Calculated properties

crystal	space group	system	method	remark	result
4H-SiC	-	chlorine–phosphorus complex (Cl_C–P_Si), 4H polytype, charge -1, spin 1/2, on the hexagonal site of C and the quasi-cubic site of Si, about C1 symmetry, nucleus: Si with 4 C at 1.88 to 1.90 Å, 2.67 Å from the atom with the most spin	PBEsol on HSE06 geometries	-	Voronoi spin population of the atom 0.058 electrons
o-HfO₂	Pca2₁	fluorine–magnesium complex (F_O–Mg_Hf), charge 0, spin 1/2, on the O site with 3 Hf at a mean 2.10 Å, about C1 symmetry, nucleus: Hf with 7 O at 2.02 to 2.27 Å, 2.27 Å from the atom with the most spin	PBEsol on HSE06 geometries	this charge is never the stable one; the electron may be partly the host's own	Voronoi spin population of the atom -0.009 electrons
alpha-quartz SiO₂	-	nitrogen–lithium complex (N_O–Liᵢ), charge +1, spin 1/2, about C1 symmetry, nucleus: Si with 3 O at 1.60 to 1.61 Å and 1 N at 1.73 Å, 1.73 Å from the atom with the most spin	HSE06	-	Voronoi spin population of the atom 0.003 electrons; s-orbital spin population in the atom's PAW sphere -0.004 electrons; N_p↑ − N_p↓ in the atom's PAW sphere -0.007 electrons; d-orbital spin population in the atom's PAW sphere 0.004 electrons
zincite (ZnO)	-	silver–sodium complex (Ag_Zn–Na_Zn), charge 0, spin 1, about Cs symmetry, nucleus: Ag with 4 O at 2.06 to 2.13 Å, part of the defect and with the most spin	DD-PBE0 on HSE06 geometries	-	Voronoi spin population of the atom 0.601 electrons
beta-Si₃N₄	-	magnesium–titanium complex (Mg_Si–Ti_Si), charge -1, spin 1/2, about C1 symmetry, nucleus: Si with 4 N at 1.72 to 1.74 Å, 1.74 Å from the atom with the most spin, the lower in isotropic coupling's size of 2 such	r2SCAN on HSE06 geometries	-	Voronoi spin population of the atom 0.003 electrons
zinc-blende SiGe	F4̄3m	substitutional cobalt on the silicon site, an ordered alloy, charge -2, spin 3/2, about Td symmetry, nucleus: Ge with 1 Co at 2.36 Å and 3 Si at 2.39 Å, 2.36 Å from the atom with the most spin, mean of 4 alike	DD-PBE0 on HSE06 geometries	-	Voronoi spin population of the atom 0.070 electrons
3C-GaP	-	tellurium–vacancy complex (Te_P–Vac_Ga), charge -1, spin 1/2, about Cs symmetry, nucleus: P with 4 Ga at 2.36 to 2.38 Å, 3.79 Å from the atom with the most spin	DD-PBE0 on HSE06 geometries	-	Voronoi spin population of the atom 0.039 electrons
HfSiO₄	I4₁/amd	yttrium–vacancy complex (Y_Hf–Vac_O), charge 0, spin 1/2, about Cs symmetry, nucleus: Si with 3 O at 1.61 to 1.62 Å, with the most spin	DD-PBE0 on HSE06 geometries	this charge is never the stable one	Voronoi spin population of the atom 0.555 electrons